Simulation summary

r²SCAN+rVV10 predicts that the band of the Si-F stretch of F bonded to Si (4 modes per cell) on amorphous SiO₂ surface with 4.1 fluorine atoms per square nanometer (A_cell = 1.5 nm²) (remark: such values missed their lab check in r2SCAN+rVV10; one small patch, and a learned potential made the glass) has a mean harmonic wavenumber weighted by IR intensity of 961 cm^-1.